DFT results

We ran LAK on ZrTiPt₂Si₂ (zirconium titanium platinum silicide) [#115] (-3% isotropic strain within the (001) plane) and found that its strain energy Es is 24.14 meV per atom and its mean in-plane stress (negative in compression) is -7.109 GPa. We ran r2SCAN+D3(BJ)-ATM on Sr₂CuInO₃S [#129] (+1.6% isotropic strain within the (001) plane) and found that its strain energy Es is 4.737 meV per atom and its mean in-plane stress (negative in compression) is 2.896 GPa. We ran HSE03 on GaAl3P2Bi2 [R3m] (+0.75% biaxial strain in the (0001) plane) and found that its strain energy Es is 1.131 meV per atom and its mean in-plane stress (negative in compression) is 0.948 GPa. When ScCu2GaO4 [P-3m1] (+1.5% biaxial strain in the (0001) plane) is calculated with PET-OMat-S (machine-learned potential), the strain energy Es is 3.748 meV per atom and the mean in-plane stress (negative in compression) is 3.179 GPa. We ran Tersoff (force field) on β-BeO (+1% uniaxial strain parallel to [110]) and found that its strain energy Es is 0.764 meV per atom and its uniaxial stress (tension positive) is 2.521 GPa. We ran r²SCAN on zincblende HgSe (-1.5% [111] uniaxial strain, lateral dimensions fixed) and found that its strain energy Es is 1.601 meV per atom and its uniaxial stress (tension positive) is -1.173 GPa. When B4N2PAs [R3m] (-1.5% uniaxial strain along [0001], other dimensions held) is calculated with PET-MAD-S 1.6 (machine-learned potential), the strain energy Es is 3.937 meV per atom and the uniaxial stress (tension positive) is -9.352 GPa. We ran LDA on InAlP₂ (indium aluminum phosphide) [#115] (+1.5% isotropic strain within the (100) plane) and found that its strain energy Es is 4.859 meV per atom and its mean in-plane stress (negative in compression) is 2.298 GPa.